DFT results

## monoclinic C13H14Cl2N2Zn (space group P21/m)
r²SCAN+rVV10 results
energy above hull: 150 meV/atom
cohesive energy: 4.78 eV/atom
density: 1.68 g/cm³

## triclinic C10H22Br2N4O2 (space group P-1)
r2SCAN results
r2SCAN gap without the coupling: 4.75 eV

## tetragonal K2Sc2As2O (space group I4/mmm)
r2SCAN results
shear modulus: 30.0 GPa
Young's modulus: 73.2 GPa
Poisson ratio: 0.22
density: 3.44 g/cm³
hydrostatic bulk modulus: 36.9 GPa
universal anisotropy index: 2.7

## AgPuH2Br8 (space group P-1)
r²SCAN+rVV10 results
hole mass (at 3° from [101]): 0.83 m_e
hole mass (along b): 2.4 m_e
hole mass (at 7° from [10−1]): 23 m_e

## orthorhombic Au8In2Ga (space group Immm)
r2SCAN results
interband ε2 (3 eV): 8.0
interband ε2 (5 eV): 4.2

## rhombohedral Rb3MnSc3Te8 (space group R-3m)
r²SCAN+rVV10 results
states at the Fermi level per eV per atom of its element (Mn 3d): 0.32
states at the Fermi level per eV per atom of its element (Sc 3d): 0.070
states at the Fermi level per eV per atom of its element (Te 5s): 0.004
states at the Fermi level per eV per atom of its element (Te 5p): 0.37

## cubic NiRuZnSn (space group F-43m)
r2SCAN results
mean Bader basin volume (Ni): 12.6 Å³
mean Bader basin volume (Ru): 17.4 Å³
mean Bader basin volume (Zn): 11.4 Å³
mean Bader basin volume (Sn): 15.6 Å³

## tetragonal Fr4KF5 (space group I4/m)
r2SCAN results
mean Bader charge (Fr): 0.90 e
mean Bader charge (K): 0.89 e
mean Bader charge (F): -0.90 e

## cubic K3Ca4F12 (space group Im-3)
r2SCAN results
quadrupole coupling size (Ca): 2.09 MHz
highest NQR line (Ca): 0.448 MHz
field gradient Vzz (F): -0.99 ×10²¹ V/m²
field gradient's asymmetry (F): 0.28

## tetragonal SrPdCuAs2 (space group I-4m2)
r2SCAN results
nearest neighbours (Cu–As): 2.53 Å
nearest neighbours (Pd–As): 2.53 Å
nearest neighbours (Sr–As): 3.30 Å

## cubic Mg4Co7As6 (space group Im-3m)
r2SCAN results
remark: metallic, and in good metals electrons carry most of the heat
bulk over shear modulus: 1.49
longitudinal sound speed: 5.88 km/s
transverse sound speed: 3.50 km/s
mean sound speed: 3.88 km/s
Debye temperature: 484 K
minimum lattice thermal conductivity: 1.3 W/(m K)

## tetragonal La2YPt4Ge3 (space group P-4m2)
r2SCAN results
resistivity times mean free path along worst axis: 21.1 ×10⁻¹⁶ Ω m²